{"formula": "CsDySnBr6", "sg": "#149", "xc": "r2SCAN+rVV10", "mh* (ab plane) [m0]": 4.3, "c-axis hole mass mh,c [m0]": 12}
{"formula": "2H-CuFeO2", "sg": "#194", "xc": "r2SCAN+U", "elastic stiffness constant C11 [GPa]": 221, "elastic stiffness constant C12 [GPa]": 82.8, "elastic stiffness constant C13 [GPa]": 120, "elastic stiffness constant C33 [GPa]": 465, "elastic stiffness constant C44 [GPa]": 25.1}
{"formula": "KCo4(PO4)3", "sg": "#58", "xc": "r2SCAN+U", "average net Bader charge per K atom [e]": 0.89, "average net Bader charge per Co atom [e]": 1.47, "average net Bader charge per P atom [e]": 3.87, "average net Bader charge per O atom [e]": -1.53}
{"formula": "Ba2SrMgO", "sg": "P4/mmm", "xc": "r2SCAN+rVV10", "average Bader volume per Ba atom [Å³]": 33.3, "average Bader volume per Sr atom [Å³]": 24.7, "average Bader volume per Mg atom [Å³]": 54.6, "average Bader volume per O atom [Å³]": 18.0}
{"formula": "AcRh3Sn2", "sg": "#191", "case": "119Sn Mössbauer resonance", "xc": "DFT-r2SCAN", "tin isomer shift referenced to SnO2 or CaSnO3 [mm/s]": 1.62, "Sn Mössbauer ΔEQ [mm/s]": 1.20, "zz component of the Sn electric-field-gradient tensor in its principal axis system [×10²¹ V/m²]": -14.5, "EFG asymmetry parameter η at the Sn site": 0.00}
{"formula": "Y2N", "sg": "#166", "xc": "r2SCAN+rVV10", "bulk modulus B [GPa]": 82}
{"formula": "YPtZn11", "sg": "#12", "xc": "DFT-r2SCAN", "average Bader volume per Y atom [Å³]": 16.0, "average Bader volume per Pt atom [Å³]": 21.2, "average Bader volume per Zn atom [Å³]": 14.7}
{"formula": "tetragonal Fe3B", "sg": "#82", "xc": "DFT-r2SCAN", "elastic stiffness constant C16 [GPa]": 12.4}
{"formula": "Sr2Rh3Ga5", "sg": "#72", "xc": "DFT-r2SCAN", "color coordinate L*": 79, "CIELAB a*": 0.00, "colour coordinate b*": 6, "CIELAB chroma C*": 6}
{"formula": "GaSn", "sg": "Pm-3m", "xc": "DFT-r2SCAN", "density of states at the Fermi energy [per eV per atom]": 0.49}
{"formula": "Y4As2TeSe", "sg": "#10", "xc": "r2SCAN+rVV10", "reflection dip wavelength λ_dip [nm]": 700, "R_min at the reflectivity dip [%]": 10}
{"formula": "Ag5Cu3HP4O16", "sg": "#15", "xc": "r2SCAN+U", "paramagnetic Curie temperature θp [K]": -15}
{"formula": "CuGe", "sg": "#194", "xc": "DFT-r2SCAN", "zz component of the Cu electric-field-gradient tensor in its principal axis system [×10²¹ V/m²]": -2.81, "EFG asymmetry parameter η at the Cu site": 0.00, "magnitude of the Cu quadrupole coupling constant [MHz]": 15.0, "highest ν_NQR(Cu) [MHz]": 7.48, "zz component of the Ge electric-field-gradient tensor in its principal axis system [×10²¹ V/m²]": 4.45, "EFG asymmetry parameter η at the Ge site": 0.00}
{"formula": "Y2HfRh2", "sg": "P4/mbm", "xc": "DFT-r2SCAN", "average Bader volume per Y atom [Å³]": 15.9, "average Bader volume per Hf atom [Å³]": 21.6, "average Bader volume per Rh atom [Å³]": 27.3}
{"formula": "ZrSe2S", "sg": "#11", "xc": "DFT-HSE06", "theoretical electronic band gap [eV]": 1.26}
{"formula": "CsPu3F9", "sg": "#38", "xc": "DFT-r2SCAN", "saturation magnetic polarisation Js [T]": 0.65}